Simulation summary

Se substituting for Te (site 3 of 5) in Sn2Sb2Te5 (Cm) (1 in 20) was studied in r2SCAN meta-GGA, where its computed E_LUMO − E_HOMO equals 0.000 eV.
Within vdW-DF-C09, Hf₅GeN₈ (R-3m) (remark: doubtful: it includes the strain energy of another functional's geometry) is found to have an energy of mixing ΔE_mix (reference states: Ge₃N₄ and Hf₃N₄, both in space group Fd-3m) of 98.03 meV atom⁻¹.
Within SevenNet-0 (machine-learned potential), CaC2-type lutetium dicarbide (100) (film thickness 7.0 Å) is found to have a surface energy of 0.92 J/m².
ordered ZnSe₀.₅Te₀.₅ (11-20) (R3m) (film thickness 6.3 Å) was studied in DFT (PBE), where its ionization energy equals 5.45 eV.
A neutral Cu interstitial (Cuᵢ) in Mg₃Cu₂As₂Te (P4/mmm) (32-atom cell, μ_i = μ_i(pure element)) was studied in DFT (PBE) (remark: doubtful: it includes the strain energy of another functional's geometry), where its formation energy equals 0.71 eV.
Within DFT-LDA, a neutral Sc antisite on the Y site (Sc_Y) (site 2 of 2) in YScN₂ (P-1) (24-atom cell, μ_i = μ_i(pure element)) is found to have a formation energy of -0.48 eV.
Within MACE-MPA-0 (machine-learned potential), Au4Al5Ga3 (P-43m) is found to have a bulk elastic modulus of 91 GPa.
Mn3Co (Pm-3m) was studied in DFT (PBE) (remark: doubtful), where its density of states N(E) averaged over approximately E_F ± 0.4 eV equals 1.455 states/eV per atom, its highest Gamma-point phonon wavenumber of the calculated cell equals 214.8 cm^-1 and its mixing energy relative to Mn and Co in the Fm-3m structure equals -8.392 meV atom⁻¹.
ordered PbS₀.₆Se₀.₄ (11-20) (R-3m) (film thickness 8.5 Å) was studied in PET-OMAD-S (machine-learned potential), where its surface energy equals 0.34 J/m².
MgAs₂O₆ (100) (P4₂/mnm) (film thickness 4.5 Å) was studied in HSE06@PBE, where its computed minimum vertical band gap equals 4.310 eV.
Within DFT (PBE), the (11-20) surface of AuCu3OS (R3m) (9.8 Å film) is found to have a computed bandgap of 0.83 eV.
ordered Ga₀.₂₅Al₀.₇₅As (010) (Cm) (film thickness 8.0 Å) was studied in HSE06@PBE, where its ionization energy equals 5.82 eV.